Computed values

| compound | symmetry | method | result |
|---|---|---|---|
| BaB4S7 | Pmn21 | r²SCAN | rms displacement of S along the a axis at 298 K 0.075 Å; square root of the b-axis mean-square displacement of S at 298 K 0.079 Å; root-mean-square displacement of sulfur along the c axis at 298 K 0.076 Å |
| tetragonal Ca5 Ge3 | I4/mcm | r²SCAN | root-mean-square displacement of calcium along the c axis at 298 K 0.124 Å; r.m.s. amplitude of thermal vibration of Ca transverse to the c-axis at T = 298 K 0.106 Å; root-mean-square displacement of germanium along the c axis at 298 K 0.111 Å; r.m.s. amplitude of thermal vibration of Ge transverse to the c-axis at T = 298 K 0.095 Å |